Computed values

Calculations on BaRh₄Ge₃ [P4/mmm] with r²SCAN yield a formation enthalpy of -0.67 eV per atom.

With r²SCAN, we obtain for TiNbMoB₆ [Cm] a formation enthalpy of -0.73 eV per atom.

Calculations on Be₂GaAsTe₂ [Imm2] with r2SCAN+rVV10 yield a formation enthalpy of -0.43 eV per atom.

With r2SCAN+rVV10, we obtain for Ca(OH)I [Pnma] a formation enthalpy of -2.03 eV per atom.

With r²SCAN, we obtain for SbPO₄ [P2₁/m] a formation enthalpy of -2.02 eV per atom.

With r²SCAN, we obtain for AlBO₃ [P2₁/c] a formation enthalpy of -2.92 eV per atom.

With r²SCAN, we obtain for EuOs₂P₂ [I4/mmm] a formation enthalpy of -0.79 eV per atom.

Calculations on Zr3V2As3 [P4/nmm] with r2SCAN+rVV10 yield a formation enthalpy of -1.06 eV per atom.

Calculations on Cs₃Re₃S₄I₄ [Fm-3m] with r2SCAN+rVV10 yield a formation enthalpy of -1.14 eV per atom.

Calculations on W₁₀ZnC₁₀ [P3m1] with r²SCAN yield a formation enthalpy of -0.04 eV per atom.

Calculations on RbTa(BO₃)₂ [R-3m] with r²SCAN yield a formation enthalpy of -2.77 eV per atom.

Calculations on Nb₅Ga₄ [P6₃/mcm] with r²SCAN yield a formation enthalpy of -0.42 eV per atom.

Calculations on RuRhP [Pnma] with r²SCAN yield a formation enthalpy of -0.57 eV per atom.

Calculations on ReGa₂Ge [P4₂nm] with r²SCAN yield a formation enthalpy of -0.09 eV per atom.

Calculations on BaLaAl₄ [P-3m1] with r²SCAN yield a formation enthalpy of -0.35 eV per atom.

Calculations on ScInSb₂O₈ [C2/c] with r²SCAN yield a formation enthalpy of -2.13 eV per atom.

Calculations on Y₂CuP₂I [R3m] with r2SCAN+rVV10 yield a formation enthalpy of -1.34 eV per atom.

Calculations on RbAu₄Sn₅ [P6₃/mmc] with r²SCAN yield a formation enthalpy of -0.17 eV per atom.

With r²SCAN, we obtain for Cs₃C₈ [R-3m] a formation enthalpy of -0.05 eV per atom.

With r²SCAN, we obtain for Pd5As [C2/m] a formation enthalpy of -0.27 eV per atom.

With r2SCAN+U, we obtain for Sr6Ni4Ga2O17 [P-1] a formation enthalpy of -2.07 eV per atom.

With r²SCAN, we obtain for Ba2Ca2Hf2O7(O2) [P21] a formation enthalpy of -3.20 eV per atom.

With r²SCAN, we obtain for ZrNbC₂ [R-3m] a formation enthalpy of -0.84 eV per atom.

With r2SCANh, we obtain for BeSiAs₂ [Pmc2₁] a formation enthalpy of -0.30 eV per atom.

Calculations on Rb2ZrO3 [Cmcm] with r²SCAN yield a formation enthalpy of -2.67 eV per atom.

Calculations on ZrSe2 [Fd-3m] with r2SCAN+rVV10 yield a formation enthalpy of -1.56 eV per atom.

With vdW-DF3-opt2, we obtain for Ba₂RhI₂ [R-3m] a formation enthalpy of -0.79 eV per atom.

With r²SCAN, we obtain for CsAuH2 [P4/mmm] a formation enthalpy of -0.30 eV per atom.

With r²SCAN, we obtain for K₂Li₃InO₄ [Ibam] a formation enthalpy of -1.74 eV per atom.

Calculations on BaAlSi [P-6m2] with r2SCAN+rVV10 yield a formation enthalpy of -0.48 eV per atom.

With r²SCAN, we obtain for rocksalt YTe [Fm-3m] a formation enthalpy of -1.52 eV per atom.

Calculations on BaCaPb [Pnma] with r²SCAN yield a formation enthalpy of -0.78 eV per atom.